[harmonic transition-state theory on optB88-vdW//rev-vdW-DF2] SiFCH₃* → SiCH₃* + F* on Ru(0001) (remark: the same calculation in rev-vdW-DF2 missed its lab check on barriers): base-10 logarithm of the forward reaction rate constant in s⁻¹ at 200 °C = 3.8, base-10 logarithm of the forward reaction rate constant in s⁻¹ at 300 °C = 5.4, base-10 logarithm of the forward reaction rate constant in s⁻¹ at 400 °C = 6.5, log₁₀(k_−1/s⁻¹), reverse step, per site with θ = 1 for each reacting adsorbate, T = 300 °C = 9.7
[harmonic transition-state theory on r²SCAN+rVV10//rev-vdW-DF2] breakdown of Al(CH₃)I₂ already adsorbed on molybdenum (111) into AlI₂* and CH₃* (remark: the same calculation in rev-vdW-DF2 missed its lab check on barriers): base-10 logarithm of the forward reaction rate constant in s⁻¹ at 200 °C = 6.9, base-10 logarithm of the forward reaction rate constant in s⁻¹ at 300 °C = 7.9, base-10 logarithm of the forward reaction rate constant in s⁻¹ at 400 °C = 8.6, log₁₀(k_−1/s⁻¹), reverse step, per site with θ = 1 for each reacting adsorbate, T = 300 °C = 8.0, log10 of the reaction probability per gas-surface collision at 300 °C = 0.0